DFT results

## polar orthorhombic (Pca21) HfO2 with Y on 6.25% of the cation sites and compensating vacancies on 1.56% of the O sites, (111) film at -1% biaxial strain, one quasi-random Hf30Y2O63 cell, uniform polarization reversal with the polar and spacer layers swapping roles
DFT (LDA) results
remark: the same calculation in r2SCAN+rVV10 missed its lab check; real films switch at far lower fields
intrinsic Ec from the steepest slope of the path (forward): 13.4 MV/cm
intrinsic coercive field for backward switching, from the steepest slope of the energy path: 10.5 MV/cm

## polar orthorhombic (Pca21) ZrO2 with In on 6.25% of the cation sites and compensating vacancies on 1.56% of the O sites, (001) film, -2% biaxial strain, Zr30In2O63 SQS cell, homogeneous polarization switching via Pbcm with O crossing the cation planes
DFT-PBEsol results
remark: the same calculation in r2SCAN+rVV10 missed its lab check; real films switch at far lower fields
intrinsic Ec from the steepest slope of the path (forward): 18.3 MV/cm
intrinsic coercive field for backward switching, from the steepest slope of the energy path: 17.5 MV/cm

## Zn-Ti co-doped wurtzite AlN with 16.7% Zn and 16.7% Ti on the cation sites, (0001)-oriented film at -1% epitaxial strain, biaxial, one Al32Zn8Ti8N48 special quasirandom structure, uniform switching through the hexagonal layered (h-BN-type) phase
DFT-PBEsol results
remark: the same calculation in r2SCAN+rVV10 missed its lab check; real films switch at far lower fields
intrinsic Ec from the steepest slope of the path (forward): 30.1 MV/cm
intrinsic coercive field for backward switching, from the steepest slope of the energy path: 29.3 MV/cm

## polar orthorhombic (Pca21) Hf0.5Zr0.5O2 with Sr on 3.12% of the cation sites and compensating vacancies on 1.56% of the O sites, (111) film, +1% biaxial strain, Zr16Hf15SrO63 SQS cell, homogeneous polarization switching via the tetragonal phase
DFT (r2SCAN) results
remark: the same calculation in r2SCAN+rVV10 missed its lab check; real films switch at far lower fields
intrinsic Ec from the steepest slope of the path (forward): 10.3 MV/cm
intrinsic coercive field for backward switching, from the steepest slope of the energy path: 7.0 MV/cm

## polar orthorhombic (Pca21) Hf0.75Zr0.25O2 with Ge on 3.12% of the cation sites, stress-free, one quasi-random Hf23Zr8GeO64 cell, uniform polarization reversal with oxygen crossing the cation planes, through Pbcm
DFT (r2SCAN) results
remark: the same calculation in r2SCAN+rVV10 missed its lab check; real films switch at far lower fields
intrinsic Ec from the steepest slope of the path (forward): 17.2 MV/cm
intrinsic coercive field for backward switching, from the steepest slope of the energy path: 17.5 MV/cm

## GaN (wurtzite), In content 8.33% of cation sites, (0001)-oriented film at 0% epitaxial strain, biaxial, one Ga44In4N48 special quasirandom structure, uniform switching through the hexagonal layered (h-BN-type) phase
DFT (r2SCAN) results
remark: the same calculation in r2SCAN+rVV10 missed its lab check; real films switch at far lower fields
intrinsic Ec from the steepest slope of the path (forward): 44.8 MV/cm
intrinsic coercive field for backward switching, from the steepest slope of the energy path: 44.8 MV/cm

## wurtzite-structure AlN with 6.25% cation-site occupancy by silicon and 2.08% charge-compensating metal-site vacancies, (0001)-oriented film at -1% epitaxial strain, biaxial, one Al44Si3N48 special quasirandom structure, uniform switching through the hexagonal layered (h-BN-type) phase
DFT (LDA) results
remark: the same calculation in r2SCAN+rVV10 missed its lab check; real films switch at far lower fields
intrinsic Ec from the steepest slope of the path (forward): 39.3 MV/cm
intrinsic coercive field for backward switching, from the steepest slope of the energy path: 39.4 MV/cm

## polar Pca2₁ phase of ZrO2 with 6.25 cat.% Al and H on 3.12% of anion sites, stress-free boundary conditions, one quasirandom Zr30Al2O62H2 simulation cell, whole-cell polarization switching that swaps polar and spacer layers
DFT (LDA) results
remark: the same calculation in r2SCAN+rVV10 missed its lab check; real films switch at far lower fields
intrinsic Ec from the steepest slope of the path (forward): 8.5 MV/cm
intrinsic coercive field for backward switching, from the steepest slope of the energy path: 6.0 MV/cm

## polar orthorhombic (Pca21) HfO2 with Ca on 3.12% of the cation sites and Ta on 6.25% of the cation sites, stress-free, one quasi-random Hf29Ta2CaO64 cell, uniform polarization reversal with oxygen crossing the cation planes, through Pbcm
DFT (r2SCAN) results
remark: the same calculation in r2SCAN+rVV10 missed its lab check; real films switch at far lower fields
intrinsic Ec from the steepest slope of the path (forward): 19.2 MV/cm
intrinsic coercive field for backward switching, from the steepest slope of the energy path: 20.0 MV/cm

## cation-codoped polar orthorhombic ZrO2 containing La (6.25% of cation sites) and Nb (6.25% of cation sites), (001) film, 0% biaxial strain, Zr28La2Nb2O64 SQS cell, homogeneous polarization switching via Pbcm with O crossing the cation planes
DFT (LDA) results
remark: the same calculation in r2SCAN+rVV10 missed its lab check; real films switch at far lower fields
intrinsic Ec from the steepest slope of the path (forward): 14.4 MV/cm
intrinsic coercive field for backward switching, from the steepest slope of the energy path: 14.3 MV/cm

## polar orthorhombic (Pca21) ZrO2 with La on 6.25% of the cation sites and compensating vacancies on 1.56% of the O sites, (001) film, +2% biaxial strain, Zr30La2O63 SQS cell, homogeneous polarization switching via Pbcm with O crossing the cation planes
DFT-PBEsol results
remark: the same calculation in r2SCAN+rVV10 missed its lab check; real films switch at far lower fields
intrinsic Ec from the steepest slope of the path (forward): 14.1 MV/cm
intrinsic coercive field for backward switching, from the steepest slope of the energy path: 14.0 MV/cm

## cation-codoped polar orthorhombic HfO2 containing Si (3.12% of cation sites) and Sn (3.12% of cation sites), zero external stress, single Hf30SiSnO64 SQS cell, concerted ferroelectric switching by O migration across the cation layers via Pbcm
DFT-PBEsol results
remark: the same calculation in r2SCAN+rVV10 missed its lab check; real films switch at far lower fields
intrinsic Ec from the steepest slope of the path (forward): 20.4 MV/cm
intrinsic coercive field for backward switching, from the steepest slope of the energy path: 20.1 MV/cm

## polar orthorhombic (Pca21) HfO2 with Gd on 6.25% of the cation sites and compensating vacancies on 1.56% of the O sites, (001) film, +2% biaxial strain, Hf30Gd2O63 SQS cell, homogeneous polarization switching with polar and spacer layers interchanged
r²SCAN+rVV10 results
remark: this method missed its lab check; the path passes a structure below both polar states; probably an upper bound; real films switch at far lower fields
intrinsic Ec from the steepest slope of the path (forward): 20.5 MV/cm
intrinsic coercive field for backward switching, from the steepest slope of the energy path: 26.9 MV/cm

## polar orthorhombic ZrO2 with Sn substituting for 6.25% of the cations, (111) film, -2% biaxial strain, Zr30Sn2O64 SQS cell, homogeneous polarization switching via Pbcm with O crossing the cation planes
DFT (LDA) results
remark: the same calculation in r2SCAN+rVV10 missed its lab check; real films switch at far lower fields
intrinsic Ec from the steepest slope of the path (forward): 12.9 MV/cm
intrinsic coercive field for backward switching, from the steepest slope of the energy path: 13.0 MV/cm

## polar orthorhombic HfO2 with Sn substituting for 6.25% of the cations, (001) film, -2% biaxial strain, Hf30Sn2O64 SQS cell, homogeneous polarization switching via Pbcm with O crossing the cation planes
DFT (r2SCAN) results
remark: the same calculation in r2SCAN+rVV10 missed its lab check; real films switch at far lower fields
intrinsic Ec from the steepest slope of the path (forward): 21.7 MV/cm
intrinsic coercive field for backward switching, from the steepest slope of the energy path: 21.7 MV/cm

## ZrO2, polar orthorhombic phase (Pca21), (011) film, +3% biaxial strain, homogeneous switching via the tetragonal phase
DFT (r2SCAN) results
remark: the same calculation in r2SCAN+rVV10 missed its lab check; the tetragonal structure is distorted; real films switch at far lower fields
intrinsic Ec from the steepest slope of the path (forward): 7.1 MV/cm
intrinsic coercive field for backward switching, from the steepest slope of the energy path: 7.5 MV/cm

## wurtzite AlN with In on 16.7% of the cation sites and Gd on 16.7% of the cation sites, stress-free, one quasi-random Al32In8Gd8N48 cell, uniform polarization reversal through the layered hexagonal structure
DFT (r2SCAN) results
remark: the same calculation in r2SCAN+rVV10 missed its lab check; real films switch at far lower fields
intrinsic Ec from the steepest slope of the path (forward): 30.4 MV/cm
intrinsic coercive field for backward switching, from the steepest slope of the energy path: 31.3 MV/cm

## cation-codoped polar orthorhombic HfO2 containing Ba (6.25% of cation sites) and Ta (12.5% of cation sites), zero external stress, single Hf26Ta4Ba2O64 SQS cell, concerted ferroelectric switching by O migration across the cation layers via Pbcm
DFT (LDA) results
remark: the same calculation in r2SCAN+rVV10 missed its lab check; real films switch at far lower fields
intrinsic Ec from the steepest slope of the path (forward): 16.1 MV/cm
intrinsic coercive field for backward switching, from the steepest slope of the energy path: 17.7 MV/cm

## Zn-Hf co-doped wurtzite GaN with 16.7% Zn and 16.7% Hf on the cation sites, (0001)-oriented film at -2% epitaxial strain, biaxial, one Ga32Zn8Hf8N48 special quasirandom structure, uniform switching through the hexagonal layered (h-BN-type) phase
DFT (r2SCAN) results
remark: the same calculation in r2SCAN+rVV10 missed its lab check; real films switch at far lower fields
intrinsic Ec from the steepest slope of the path (forward): 38.2 MV/cm
intrinsic coercive field for backward switching, from the steepest slope of the energy path: 37.4 MV/cm

## polar orthorhombic (Pca21) Hf0.75Zr0.25O2 with Mg on 6.25% of the cation sites and compensating vacancies on 3.12% of the O sites, unstressed, one Hf23Zr7Mg2O62 SQS, uniform polarization inversion, polar → tetragonal → reversed polar
r²SCAN+rVV10 results
remark: this method missed its lab check; real films switch at far lower fields
intrinsic Ec from the steepest slope of the path (forward): 11.3 MV/cm
intrinsic coercive field for backward switching, from the steepest slope of the energy path: 10.9 MV/cm

## polar orthorhombic (Pca21) ZrO2 with Sr on 3.12% of the cation sites and Ta on 6.25% of the cation sites, stress-free, one quasi-random Zr29Ta2SrO64 cell, uniform polarization reversal with oxygen crossing the cation planes, through Pbcm
r²SCAN+rVV10 results
remark: this method missed its lab check; real films switch at far lower fields
intrinsic Ec from the steepest slope of the path (forward): 14.3 MV/cm
intrinsic coercive field for backward switching, from the steepest slope of the energy path: 14.6 MV/cm

## cation-codoped polar orthorhombic ZrO2 containing Sr (3.12% of cation sites) and Nb (6.25% of cation sites), zero external stress, single Zr29Nb2SrO64 SQS cell, concerted ferroelectric switching by O migration across the cation layers via Pbcm
DFT-PBEsol results
remark: the same calculation in r2SCAN+rVV10 missed its lab check; real films switch at far lower fields
intrinsic Ec from the steepest slope of the path (forward): 14.7 MV/cm
intrinsic coercive field for backward switching, from the steepest slope of the energy path: 15.4 MV/cm

## wurtzite GaN with Lu on 33.3% of the cation sites, (0001) film at -2% biaxial strain, one quasi-random Ga32Lu16N48 cell, uniform polarization reversal through the layered hexagonal structure
r²SCAN+rVV10 results
remark: this method missed its lab check; real films switch at far lower fields
intrinsic Ec from the steepest slope of the path (forward): 36.4 MV/cm
intrinsic coercive field for backward switching, from the steepest slope of the energy path: 38.3 MV/cm